Calculated properties

| crystal | case | theory | result |
|---|---|---|---|
| intermediate in the aqueous cleavage of the Ge-Si bond of GeH(GeH3)(SiH3)-SiH3 (a cluster model of SiGe) by water | 3 further explicit waters, in pure water, direct path with no adduct; at this point: with the bond broken and a new group on the center | B3LYP-D4/C-PCM | germanium–silicon separation along the bond to the leaving group 4.337 Å; new Ge–O bond length 1.924 Å; ∠(new ligand–central atom–leaving group) 79 ° |
| reaction GeCl4(g) + SiH2Cl2(g) → GeCl3SiHCl2(g) + HCl(g) | - | ωB97X-D3(BJ) | newly formed Ge–Si bond distance in product 1 2.36 Å; Mayer bond order of the first product's new germanium–silicon bond 0.84; q_Hirshfeld(Ge) in product 1 0.31 e; H-Cl distance (new bond, second product) 1.28 Å; Mayer bond order of the second product's new hydrogen–chlorine bond 0.99 |
| first activated complex in the rupture of the Ge-Si bond of the SiGe model cluster Ge(SiH3)(OH)2-SiH3 by the F⁻ anion in aqueous medium | 1 further explicit water, etchant at 1 mol/L, associative path; at this point: Ge-F forms | B3LYP-D4/C-PCM | germanium–silicon separation along the bond to the leaving group 2.405 Å; imag. freq. (abs. value) 54 cm⁻¹; d(Ge–F) of the forming bond 2.822 Å; angle θ between the incipient bond and the bond to the leaving group (LG) 88 ° |
| transition state in the aqueous cleavage of the Ge-Si bond of Ge(OSiH3)(SiH3)2-SiH3 (a cluster model of SiGe under its native oxide) by HF | 3 further explicit waters, etchant at 1 mol/L, direct path with no adduct; at this point: Ge-F forms, Ge-Si breaks and 3 H transfers | B3LYP-D4/C-PCM | germanium–silicon separation along the bond to the leaving group 3.578 Å; imag. freq. (abs. value) 275 cm⁻¹; d(Ge–F) of the forming bond 1.827 Å; angle θ between the incipient bond and the bond to the leaving group (LG) 174 ° |
| the first transition state in the aqueous oxidation of the Ge-Si bond of Ge(OH)2F-SiH3 (a cluster model of SiGe) by peracetic acid | 3 further explicit waters, etchant at 1 mol/L, multistep oxidation; at this point: Ge-O forms and H transfer | B3LYP-D4/C-PCM | germanium–silicon separation along the bond to the leaving group 2.393 Å; imag. freq. (abs. value) 175 cm⁻¹; d(Ge–O) of the forming bond 2.457 Å; angle θ between the incipient bond and the bond to the leaving group (LG) 85 ° |
| third intermediate in the aqueous oxidation of the Ge-Si bond of Ge(SiH3)(OH)2-SiH3 (a cluster model of SiGe) by HO2⁻ | 3 further explicit waters, etchant at 1 mol/L, multistep oxidation; at this point: with the bond broken and nothing in its place | B3LYP-D4/C-PCM | germanium–silicon separation along the bond to the leaving group 5.023 Å |
| the first intermediate in the aqueous oxidation of the Ge-Si bond of Ge(OSiH3)3-SiH3 (a cluster model of SiGe under its native oxide) by HO2⁻ | 3 further explicit waters, etchant at 1 mol/L, multistep oxidation; at this point: adduct | B3LYP-D4/C-PCM | germanium–silicon separation along the bond to the leaving group 2.392 Å |
| the second transition state in the aqueous cleavage of the Ge-Si bond of GeH2(SiH3)-SiH3 (a cluster model of SiGe) by HO2⁻ (keeping its O-O bond) | 3 further explicit waters, etchant at 1 mol/L, direct path with no adduct; at this point: H transfer | B3LYP-D4/C-PCM | germanium–silicon separation along the bond to the leaving group 4.616 Å; imag. freq. (abs. value) 969 cm⁻¹ |
| TS2 for Ge–Si cleavage in Ge(SiH3)F2-SiH3 (SiGe cluster model) by F⁻ in water | 3 further explicit waters, etchant at 1 mol/L, associative path; at this point: Ge-O forms | B3LYP-D4/C-PCM | germanium–silicon separation along the bond to the leaving group 2.424 Å; imag. freq. (abs. value) 49 cm⁻¹; d(Ge–O) of the forming bond 2.711 Å; angle θ between the incipient bond and the bond to the leaving group (LG) 79 ° |
| the first intermediate in the aqueous cleavage of the Ge-Si bond of Ge(SiH3)(OH)2-SiH3 (a cluster model of SiGe) by HF2⁻ with NH4⁺ | 3 further explicit waters, etchant at 1 mol/L, its parts already together, associative path; at this point: adduct | B3LYP-D4/C-PCM | germanium–silicon separation along the bond to the leaving group 2.390 Å; new Ge–F bond length 2.290 Å; ∠(new ligand–central atom–leaving group) 80 ° |
| first intermediate in the aqueous oxidation of the Ge-Si bond of Ge(SiH3)(OH)2-SiH3 (a cluster model of SiGe) by H2O2 with H3O⁺ | 3 further explicit waters, etchant at 1 mol/L, its parts already together, multistep oxidation; at this point: with the bond whole | B3LYP-D4/C-PCM | germanium–silicon separation along the bond to the leaving group 2.449 Å |
| intermediate in the aqueous cleavage of the Ge-Si bond of GeH2(SiH3)-SiH3 (a cluster model of SiGe) by water (helped by F⁻) | 3 further explicit waters, etchant at 1 mol/L, direct path with no adduct; at this point: with the bond broken and a new group on the center | B3LYP-D4/C-PCM | germanium–silicon separation along the bond to the leaving group 4.282 Å; new Ge–O bond length 1.839 Å; ∠(new ligand–central atom–leaving group) 83 ° |
| second transition state in the aqueous oxidation of the Ge-Si bond of GeF3-SiH3 (a cluster model of SiGe) by peracetic acid | 3 further explicit waters, etchant at 1 mol/L, multistep oxidation; at this point: 2 Ge-O bonds form, O-O breaks and 2 H transfers | B3LYP-D4/C-PCM | germanium–silicon separation along the bond to the leaving group 4.389 Å; imag. freq. (abs. value) 424 cm⁻¹; d(Ge–O) of the forming bond 2.480 Å; angle θ between the incipient bond and the bond to the leaving group (LG) 77 ° |
| first intermediate in Ge–Si bond rupture by aqueous OH⁻ attack on a GeH(SiH3)(OH)–SiH3 cluster representing SiGe | 3 further explicit waters, etchant at 1 mol/L, associative path; at this point: adduct | B3LYP-D4/C-PCM | germanium–silicon separation along the bond to the leaving group 2.390 Å |
| the first intermediate in the aqueous oxidation of the Ge-Si bond of Ge(OH)3-SiH3 (a cluster model of SiGe) by H2O2 | 3 further explicit waters, etchant at 1 mol/L, multistep oxidation; at this point: with the bond whole | B3LYP-D4/C-PCM | germanium–silicon separation along the bond to the leaving group 2.432 Å |
| the second intermediate in the aqueous cleavage of the Ge-Si bond of Ge(SiH3)2F-SiH3 (a cluster model of SiGe) by OH⁻ | 3 further explicit waters, etchant at 1 mol/L, associative path; at this point: with the bond broken and a new group on the center | B3LYP-D4/C-PCM | germanium–silicon separation along the bond to the leaving group 3.478 Å; new Ge–O bond length 1.819 Å; ∠(new ligand–central atom–leaving group) 103 ° |
| second intermediate in the aqueous cleavage of the Ge-Si bond of Ge(SiH3)(OH)2-SiH3 (a cluster model of SiGe) by F⁻ with NH4⁺ | 3 further explicit waters, etchant at 1 mol/L, its parts already together, associative path; at this point: with the bond broken and a new group on the center | B3LYP-D4/C-PCM | germanium–silicon separation along the bond to the leaving group 4.165 Å; new Ge–F bond length 1.796 Å; ∠(new ligand–central atom–leaving group) 123 ° |
| the second intermediate in the aqueous cleavage of the Ge-Si bond of Ge(SiH3)(OH)2-SiH3 (a cluster model of SiGe) by water (helped by ethylenediamine) | 3 further explicit waters, etchant at 1 mol/L, associative path; at this point: with the bond broken and a new group on the center | B3LYP-D4/C-PCM | germanium–silicon separation along the bond to the leaving group 4.142 Å |
| transition state in the aqueous cleavage of the Ge-Si bond of GeH2(OH)-SiH3 (a cluster model of SiGe) by HF | 3 further explicit waters, etchant at 1 mol/L, direct path with no adduct; at this point: Ge-F forms, Ge-Si breaks and 4 H transfers | B3LYP-D4/C-PCM | germanium–silicon separation along the bond to the leaving group 3.605 Å; imag. freq. (abs. value) 670 cm⁻¹; d(Ge–F) of the forming bond 1.801 Å; angle θ between the incipient bond and the bond to the leaving group (LG) 163 ° |
| second intermediate in the aqueous oxidation of the Ge-Si bond of GeH(SiH3)2-SiH3 (a cluster model of SiGe) by HO2⁻ | 3 further explicit waters, etchant at 1 mol/L, multistep oxidation; at this point: with the bond broken and nothing in its place | B3LYP-D4/C-PCM | germanium–silicon separation along the bond to the leaving group 4.248 Å |
| transition state in the aqueous cleavage of the Ge-Si bond of GeH(GeH3)(SiH3)-SiH3 (a cluster model of SiGe) by HF | 3 further explicit waters, etchant at 1 mol/L, direct path with no adduct; at this point: Ge-F forms, Ge-Si breaks and 3 H transfers | B3LYP-D4/C-PCM | germanium–silicon separation along the bond to the leaving group 3.411 Å; imag. freq. (abs. value) 727 cm⁻¹; d(Ge–F) of the forming bond 1.861 Å; angle θ between the incipient bond and the bond to the leaving group (LG) 177 ° |
| first intermediate in the aqueous oxidation of the Ge-Si bond of Ge(OH)3-SiH3 (a cluster model of SiGe) by peracetic acid | 3 further explicit waters, etchant at 1 mol/L, multistep oxidation; at this point: with the bond whole | B3LYP-D4/C-PCM | germanium–silicon separation along the bond to the leaving group 2.429 Å |
| 1st TS for Ge-Si cleavage with OH⁻(aq) as the etching species and the Ge(GeH3)2(OH)-SiH3 cluster standing in for SiGe | 3 further explicit waters, etchant at 1 mol/L, associative path; at this point: Ge-O forms and H transfer | B3LYP-D4/C-PCM | germanium–silicon separation along the bond to the leaving group 2.385 Å; imag. freq. (abs. value) 819 cm⁻¹; d(Ge–O) of the forming bond 2.755 Å; angle θ between the incipient bond and the bond to the leaving group (LG) 74 ° |
| first intermediate in the aqueous cleavage of the Ge-Si bond of GeH(GeH3)2-SiH3 (a cluster model of SiGe) by F⁻ | 3 further explicit waters, etchant at 1 mol/L, direct path with no adduct; at this point: with the bond broken and a new group on the center | B3LYP-D4/C-PCM | germanium–silicon separation along the bond to the leaving group 3.552 Å; new Ge–F bond length 1.882 Å; ∠(new ligand–central atom–leaving group) 162 ° |